Simulation summary

Sr4RhPd (space group C2/c)
functional: r²SCAN
rhodium 4d occupation number per atom: 9.0
rhodium 4d band centre (filled states only, Fermi level at zero): -1.61 eV
palladium 4d occupation number per atom: 9.7
palladium 4d band centre (filled states only, Fermi level at zero): -2.63 eV

monoclinic TeSe2O6 (space group P21/c, No. 14)
functional: r²SCAN
tellurium 5s occupation number per atom: 1.7
mean energy of the filled tellurium 5s states measured from the valence band edge: -9.29 eV
tellurium 5p occupation number per atom: 1.6
mean energy of the filled tellurium 5p states measured from the valence band edge: -6.36 eV
selenium 4p occupation number per atom: 2.1
mean energy of the filled selenium 4p states measured from the valence band edge: -5.93 eV

monoclinic Ni2Pd3Pt (space group C2/m, No. 12)
functional: r²SCAN
nickel 3d occupation number per atom: 8.7
nickel 3d band centre (filled states only, Fermi level at zero): -2.19 eV
palladium 4d occupation number per atom: 9.3
palladium 4d band centre (filled states only, Fermi level at zero): -2.76 eV
platinum 5d occupation number per atom: 9.0
platinum 5d band centre (filled states only, Fermi level at zero): -3.56 eV

tetragonal Zr4PdPt (space group P4/mcc, No. 124)
functional: r²SCAN
zirconium 4d occupation number per atom: 3.0
zirconium 4d band centre (filled states only, Fermi level at zero): -1.52 eV
palladium 4d occupation number per atom: 9.2
palladium 4d band centre (filled states only, Fermi level at zero): -3.95 eV
platinum 5d occupation number per atom: 8.8
platinum 5d band centre (filled states only, Fermi level at zero): -4.25 eV

Sn2I3Cl (space group C2/m)
functional: r²SCAN+rVV10
tin 5s occupation number per atom: 2.0
mean energy of the filled tin 5s states measured from the valence band edge: -5.15 eV
tin 5p occupation number per atom: 1.6
iodine 5p occupation number per atom: 5.2
mean energy of the filled iodine 5p states measured from the valence band edge: -1.81 eV
chlorine 3p occupation number per atom: 5.5

orthorhombic La3Al2Ge3 (space group Cmcm, No. 63)
functional: r²SCAN
germanium 4s occupation number per atom: 1.3
germanium 4s band centre (filled states only, Fermi level at zero): -8.65 eV
germanium 4p occupation number per atom: 2.9
germanium 4p band centre (filled states only, Fermi level at zero): -2.68 eV

rhombohedral CaNi3 (space group R-3m, No. 166)
functional: r²SCAN
nickel 3d occupation number per atom: 8.9
nickel 3d band centre (filled states only, Fermi level at zero): -1.81 eV

orthorhombic Pd5PtGa2 (space group Pbam, No. 55)
functional: r²SCAN
palladium 4d occupation number per atom: 9.3
palladium 4d band centre (filled states only, Fermi level at zero): -2.77 eV
platinum 5d occupation number per atom: 9.0
platinum 5d band centre (filled states only, Fermi level at zero): -3.04 eV
gallium 4s occupation number per atom: 1.2
gallium 4s band centre (filled states only, Fermi level at zero): -6.51 eV

monoclinic BaAuZn11 (space group C2/m, No. 12)
functional: r²SCAN
barium 5p occupation number per atom: 6.0
barium 5p band centre (filled states only, Fermi level at zero): -13.18 eV
gold 5d occupation number per atom: 9.8
gold 5d band centre (filled states only, Fermi level at zero): -5.20 eV
zinc 3d occupation number per atom: 10
zinc 3d band centre (filled states only, Fermi level at zero): -7.58 eV

CsFe2F6 (space group Pnma)
functional: r²SCAN+U
cesium 5p occupation number per atom: 6.0
mean energy of the filled cesium 5p states measured from the valence band edge: -7.88 eV
iron 3d occupation number per atom: 5.8
mean energy of the filled iron 3d states measured from the valence band edge: -5.49 eV
fluorine 2p occupation number per atom: 5.7
mean energy of the filled fluorine 2p states measured from the valence band edge: -5.23 eV

Y2Pd4InSn3 (space group P-4m2)
functional: r²SCAN
indium 5p occupation number per atom: 2.2
indium 5p band centre (filled states only, Fermi level at zero): -3.21 eV
tin 5s occupation number per atom: 1.3
tin 5s band centre (filled states only, Fermi level at zero): -7.95 eV
tin 5p occupation number per atom: 2.9
tin 5p band centre (filled states only, Fermi level at zero): -3.05 eV

tetragonal Y2AgZn7 (space group P-4m2, No. 115)
functional: r²SCAN
yttrium 4d occupation number per atom: 2.6
yttrium 4d band centre (filled states only, Fermi level at zero): -1.91 eV
silver 4d occupation number per atom: 9.8
silver 4d band centre (filled states only, Fermi level at zero): -5.17 eV
zinc 3d occupation number per atom: 10
zinc 3d band centre (filled states only, Fermi level at zero): -7.45 eV

monoclinic Rb8ThMo6O24 (space group C2/c, No. 15)
functional: r²SCAN
rubidium 4p occupation number per atom: 6.0
mean energy of the filled rubidium 4p states measured from the valence band edge: -8.06 eV
thorium 6d occupation number per atom: 1.3
mean energy of the filled thorium 6d states measured from the valence band edge: -2.78 eV
thorium 5f occupation number per atom: 0.6
mean energy of the filled thorium 5f states measured from the valence band edge: -1.63 eV

tetragonal Sr2Cu4GaSn3 (space group P-4m2, No. 115)
functional: r²SCAN
copper 3d occupation number per atom: 9.7
copper 3d band centre (filled states only, Fermi level at zero): -3.18 eV
gallium 4s occupation number per atom: 1.5
gallium 4s band centre (filled states only, Fermi level at zero): -5.93 eV
gallium 4p occupation number per atom: 2.5
gallium 4p band centre (filled states only, Fermi level at zero): -2.67 eV

cubic perovskite rubidium lead trifluoride (space group Pm-3m, No. 221)
functional: r²SCAN
fluorine 2p occupation number per atom: 5.7
mean energy of the filled fluorine 2p states measured from the valence band edge: -4.29 eV

hexagonal CaYRh4Sn2 (space group P-6m2, No. 187)
functional: r²SCAN
yttrium 4d occupation number per atom: 1.9
yttrium 4d band centre (filled states only, Fermi level at zero): -2.57 eV
rhodium 4d occupation number per atom: 8.6
rhodium 4d band centre (filled states only, Fermi level at zero): -2.10 eV
tin 5s occupation number per atom: 1.4
tin 5s band centre (filled states only, Fermi level at zero): -8.06 eV

tetragonal NbPd9Sb2 (space group P4/mmm, No. 123)
functional: r²SCAN
antimony 5p occupation number per atom: 3.2
antimony 5p band centre (filled states only, Fermi level at zero): -4.63 eV

Cs6AuH2Br3 (space group C2/m)
functional: r²SCAN+rVV10
bromine 4p occupation number per atom: 5.8
mean energy of the filled bromine 4p states measured from the valence band edge: -2.01 eV

rhombohedral BaCaPCl (space group R3m, No. 160)
functional: r²SCAN+rVV10
barium 5p occupation number per atom: 6.0
mean energy of the filled barium 5p states measured from the valence band edge: -12.70 eV
phosphorus 3p occupation number per atom: 5.0
mean energy of the filled phosphorus 3p states measured from the valence band edge: -0.52 eV
chlorine 3p occupation number per atom: 5.8
mean energy of the filled chlorine 3p states measured from the valence band edge: -4.68 eV

trigonal RbAgCeCl6 (space group P-31c, No. 163)
functional: r²SCAN+rVV10
rubidium 4p occupation number per atom: 6.0
mean energy of the filled rubidium 4p states measured from the valence band edge: -9.29 eV
silver 4d occupation number per atom: 9.9
mean energy of the filled silver 4d states measured from the valence band edge: -1.61 eV
cerium 5d occupation number per atom: 1.9
cerium 4f occupation number per atom: 1.0

orthorhombic Na2BeSe2 (space group Ibam, No. 72)
functional: r²SCAN
selenium 4p occupation number per atom: 4.9
mean energy of the filled selenium 4p states measured from the valence band edge: -1.63 eV

Mg8Sn2Bi (space group C2/m)
functional: r²SCAN
tin 5s occupation number per atom: 1.8
tin 5s band centre (filled states only, Fermi level at zero): -7.63 eV
tin 5p occupation number per atom: 4.2
tin 5p band centre (filled states only, Fermi level at zero): -2.78 eV
bismuth 6s occupation number per atom: 1.9
bismuth 6s band centre (filled states only, Fermi level at zero): -11.46 eV

rhombohedral MgGa12Al6 (space group R-3m, No. 166)
functional: r²SCAN
gallium 4s occupation number per atom: 1.2
gallium 4s band centre (filled states only, Fermi level at zero): -5.83 eV
gallium 4p occupation number per atom: 2.0
gallium 4p band centre (filled states only, Fermi level at zero): -3.82 eV
aluminum 3p occupation number per atom: 1.9
aluminum 3p band centre (filled states only, Fermi level at zero): -4.63 eV

tetragonal LiAgNp2O2Te2 (space group P-4m2, No. 115)
functional: r²SCAN
oxygen 2p occupation number per atom: 4.7
mean energy of the filled oxygen 2p states measured from the valence band edge: -4.88 eV
tellurium 5s occupation number per atom: 1.7
mean energy of the filled tellurium 5s states measured from the valence band edge: -11.66 eV
tellurium 5p occupation number per atom: 4.8
mean energy of the filled tellurium 5p states measured from the valence band edge: -3.07 eV